DFT results

the reaction SiCl2N(CH3)2* → N(CH3)2* + SiCl2* on Si-terminated HfSi(210) (axes b < c < a) was studied in rev-vdW-DF2 (remark: not checked against measurements), where its reaction energy at infinite separation of the adsorbed species equals 0.38 eV.
Within rev-vdW-DF2, F atom transfer from adsorbed AlF2 to the Al-terminated Ni2Al3(10-11) surface, leaving AlF* (remark: this method puts whole depositions too far uphill) is found to have a reaction energy at infinite separation of the adsorbed species of -0.25 eV.
The reaction GeH2* → GeH* + H* (decomposition of an adsorbed fragment; the group's H moves to a surface Si atom that is two bonds from its site) bridging the two atoms of one dimer (Si and Si) on otherwise adsorbate-free Si0.5Ge0.5(001) 2×1 surface, epitaxially strained to Si (−2.0%) (2.36 nm² supercell) was studied in RPBE//r2SCAN+rVV10 (remark: not checked against measurements; one random arrangement of the alloy; the path was followed in a higher electronic state), where its reaction energy (negative = exothermic) equals -0.27 eV.
Within r2SCAN+rVV10//rev-vdW-DF2, the reaction Ru(CH2CHCHCH2)(PhEt)* + O* → Ru(CH2CHCHCH)(PhEt)* + OH* on Ru(0001) (PhEt: ethylbenzene) (remark: this method puts whole depositions too far uphill; a bond is so stretched that an adsorbate may be little more than its pieces) is found to have a reaction energy at infinite separation of the adsorbed species of 0.04 eV.
The etch step (*N)2(*NH)Zr(NH2) + HF(g) + H2O(g) → (*N)2(*NH)ZrF + H2O(g) + NH3(g) (HF replacing NH2, with H2O as the proton's relay; Zr in place of the reacting Si atom; the site also has a dative bond to *NH) on NH2/NH-terminated β-Si3N4(0001) (6.0 NH2/nm², 6.0 NH/nm²) (cell area 1.50 nm²) was studied in RPBE//r2SCAN+rVV10 (remark: not checked against measurements), where its ΔE_rxn with reactants and products at infinite separation equals -1.52 eV, its E(adsorbed products) − E(separated reactants) equals -1.91 eV and its energy cost of releasing both volatile products from the surface into the gas phase equals 0.39 eV.
Within rev-vdW-DF2, the reaction SiCl2OC(CH3)(CHC(CH3)(O))* → acac* + SiCl2* on Co/Si-terminated CoSi2(110) (acac: acetylacetonate) (remark: not checked against measurements) is found to have a reaction energy at infinite separation of the adsorbed species of 0.27 eV.
the reaction CH3CN* → CH2CN* + H* on Ni/Si-terminated NiSi(010) (axes b < a < c) was studied in r2SCAN+rVV10//rev-vdW-DF2 (remark: not checked against measurements), where its reaction energy at infinite separation of the adsorbed species equals 0.03 eV.
Within RPBE//rev-vdW-DF2, the reaction Ni(CH3CH(CH2)NCHCHNCH(CH3)CH3)(iPr-dad)* → Ni(iPr-dad)* + CH3CH(CH2)NCHCHNCH(CH3)CH3* on Al-terminated NiAl(100) (iPr-dad: 1,4-diisopropyl-1,4-diazabutadiene) (remark: this method puts whole depositions too far uphill) is found to have a reaction energy at infinite separation of the adsorbed species of -1.66 eV.
Within optB88-vdW//rev-vdW-DF2, the reaction H2* + Cl* → HCl* + H* on Al-terminated Al3Ti(110) precovered with 11.4 Cl per nm² (supercell area of 1.4 nm²) (remark: not checked against measurements; the surface itself rearranges; an adsorbed state may be short-lived; the layer rearranges into a lower form than its reference; the layer has a lower arrangement that the search missed; may include a further rebuilding of the surface) is found to have a reaction energy at infinite separation of the adsorbed species of 0.27 eV.
surface decomposition of Ir(CH2CHCHCH2)* to Ir* + CH2CHCHCH2* over Ir(100) was studied in rev-vdW-DF2 (remark: this method puts whole depositions too far uphill), where its reaction energy at infinite separation of the adsorbed species equals -0.03 eV.
the reaction Zr(CH3CH(CH2)CH3)CpCl2* → ZrCpCl2* + CH3CH(CH2)CH3* on Al-terminated D023-ZrAl3(110) was studied in optB88-vdW//rev-vdW-DF2 (remark: this method puts whole depositions too far uphill), where its reaction energy at infinite separation of the adsorbed species equals -0.80 eV.
Within RPBE//rev-vdW-DF2, SiHCl3(a) → SiHCl2(a) + Cl(a) on Si-terminated TaSi2(10-12) predosed to a coverage of 6.5 I atoms/nm² (supercell area of 1.53 nm²) (remark: not checked against measurements; the surface itself rearranges; an adsorbed state may be short-lived; the layer rearranges into a higher form than its reference, and a lower one may exist; the search may have missed a lower arrangement of the layer) is found to have a reaction energy at infinite separation of the adsorbed species of 2.35 eV.